{"compound": "single gold adatom at an A-type step, with its square microfacet, on Re(0001)", "method": "RPBE", "remark": "the same calculation in r2SCAN+rVV10 missed its lab check on metal adatoms", "adsorption energy at the step's foot, from the free atom (negative if bound) [eV]": -3.366}
{"compound": "a single Pt adatom at a close-packed step of Au(100)", "method": "r2SCAN+rVV10", "remark": "this method missed its lab check on metal adatoms; the adatom is metastable, as it's lower once it enters or rearranges the surface", "adsorption energy at the step's foot, from the free atom (negative if bound) [eV]": -5.087}
{"compound": "single manganese adatom at an A-type step, with its square microfacet, on Ag(111)", "method": "DFT (PBEsol)", "remark": "the same calculation in r2SCAN+rVV10 missed its lab check on metal adatoms; the adatom is metastable, as it's lower once it enters or rearranges the surface", "adsorption energy at the step's foot, from the free atom (negative if bound) [eV]": -3.039}
{"compound": "a single Pt adatom at a B step (with a triangular microfacet) of Rh(111)", "method": "r2SCAN+rVV10", "remark": "this method missed its lab check on metal adatoms; the slab's magnetism may be an artefact", "adsorption energy at the step's foot, from the free atom (negative if bound) [eV]": -5.953}